Calculated properties

With r2SCAN, we obtain for a (11-20)-oriented Ag3Cu2Al3 surface in R3m (4.2 Å film) a mean distance to the nearest neighbour of 2.572 Å, a distance between the film's outermost nuclei of 2.905 Å and a shortest distance between two atoms of 2.315 Å.

Calculations on a (10-10)-oriented Rh3Sn surface in P6_3/mmc (9.6 Å film) with HSE06 (remark: doubtful: it includes the strain energy of another functional's geometry) yield a surface energy of 1.51 J/m².

Calculations on a (101)-oriented zinc aluminum selenide surface in I-42m (4.9 Å film) with sX-LDA yield an ionization potential of 6.82 eV.

Calculations on the point defect Ca_{Pt} in tetragonal platinous sulfide (1 in 16) with mBEEF (remark: doubtful: it includes the strain energy of another functional's geometry) yield a substitution energy of -2.32 eV.

Calculations on a (10-10)-oriented InBiO2 surface in P6_3/mmc (8.7 Å film) with r²SCAN+D3(BJ) (remark: doubtful) yield a density of states within about 0.2 eV of the Fermi level of 0.158 states/eV per atom.

With PBEsol, we obtain for the (001) surface of ZrTi3Nb3 in P21/m (14.6 Å film) a work function of 3.41 eV.

Calculations on Ga3Al2P4Sb in R3m with PBEsol yield a shear modulus (Hill average) of 40.33 GPa, a Young's modulus (Hill average) of 102.4 GPa, an elastic constant C11 of 131.1 GPa, an elastic constant C12 of 48.18 GPa, an elastic constant C13 of 39.52 GPa and an elastic constant C33 of 152.2 GPa.

With SCAN, we obtain for the point defect O_{i}^{×} in ordered In0.4Al0.6N in I-4m2 (50-atom cell, from the pure elements) (remark: doubtful: it includes the strain energy of another functional's geometry) a formation energy of 0.28 eV.

Calculations on a (11-20)-oriented La2CoNiO6 surface in R-3 (5.4 Å film) with HSE06 (remark: doubtful: it includes the strain energy of another functional's geometry) yield a surface energy of 1.01 J/m².

With r2SCAN, we obtain for the point defect F_{O} (3-fold site) in CaH2PbO2Br2 in Cm (1 in 8) a substitution energy of 1.91 eV.

Calculations on a (100)-oriented CrSnO4 surface in I-4m2 (3.8 Å film) with BEEF-vdW yield a largest spin moment on one atom of 1.864 μB.

Calculations on Pt4Ag in C2/m with PBEsol yield a volume of 15.3 Å³ per atom.

With LDA, we obtain for Rh3Al4 in R-3m a density of states within about 0.2 eV of the Fermi level of 0.476 states/eV per atom.

With PBEsol, we obtain for a (100)-oriented Pr2BiO2 surface in I4/mmm (5.9 Å film) a spin polarisation near the Fermi level of 94.13 % and a largest spin moment on one atom of 1.855 μB.

With SOGGA, we obtain for WP2 in C2/m a density of states within about 0.2 eV of the Fermi level of 0.293 states/eV per atom.

With LDA, we obtain for the (100) surface of NbTe4 in P4/mcc (19.5 Å film) (remark: doubtful: it includes the strain energy of another functional's geometry) a surface energy of 0.27 J/m².

With vdW-DF2, we obtain for Rh2Pt4In3Sn5 in Pm (remark: doubtful: it includes the strain energy of another functional's geometry) an energy of mixing from RhPt2Sn4 and RhPt2In4 in the R-3m structure of -14.99 meV/atom.

Calculations on a (100)-oriented BeCd2SeTe2 surface in I-4m2 (10.6 Å film) with HSE06 yield a calculated band gap of 2.08 eV.

With r2SCAN, we obtain for a (100)-oriented Fe2PdNi surface in I4/mmm (3.6 Å film) a surface energy of 2.04 J/m².

Calculations on La6P5S in C2/m with MACE-MPA-0 (machine-learned potential) yield a lowest optical phonon at the zone centre (negative if imaginary) of 88.05 cm⁻¹.

With vdW-DF3-opt1, we obtain for ordered Sn0.5Ge0.5 in P6_3mc a calculated band gap of 0.00 eV.

With LDA, we obtain for the point defect Si_{As} (next to 2 As and 8 V) in V5As3 in C2/c (1 in 12) (remark: doubtful: the average over energy may be far from the value at the Fermi level itself, and can even change the other way) a density of states within about 0.4 eV of the Fermi level of 0.785 states/eV per atom.

With HSE06, we obtain for ordered Cd0.75Zn0.25S in Amm2 a calculated widest gap near the Fermi level of 2.238 eV and a calculated gap between filled and empty levels of 2.238 eV.

Calculations on the point defect Mg_{Ca} in CaCu3S3 in R-3 (1 in 4) with HISS yield a density of states within about 0.4 eV of the Fermi level of 0.448 states/eV per atom.

Calculations on a (110)-oriented inverse Heusler Fe2CoGe surface (8.0 Å film) with r2SCAN yield a net magnetic moment of 1.67 μB per atom.

Calculations on Ca2Pd3Pt3Al4 in Cmmm with vdW-DF2 yield a formation energy of -1.00 eV per atom.

Calculations on a neutral Pt interstitial in Ba2Pt3 in C2/c (30-atom cell) with rev-vdW-DF2 yield a density of states within about 0.4 eV of the Fermi level of 0.388 states/eV per atom.

With PBEsol, we obtain for substitutional vanadium on the W site in Nb4W2C5 in C2 (25% V) a density of states within about 0.4 eV of the Fermi level of 0.399 states/eV per atom.

Calculations on SrSn2Te3 in Pmc2_1 with r²SCAN+rVV10 (remark: doubtful: it includes the strain energy of another functional's geometry) yield a formation energy of -0.79 eV per atom.

Calculations on the (11-20) surface of ScZrSnC in P63mc (8.3 Å film) with PET-OMat-S (machine-learned potential) yield a surface energy of 1.58 J/m².

Calculations on Au3Mg2Cu2 in I4mm with LDA yield a calculated band gap of 0.00 eV.

With MACE-MPA-0 (machine-learned potential), we obtain for substitutional vanadium on the Cu site in CuCNS in P6_3mc (1 in 8) a substitution energy of 0.45 eV.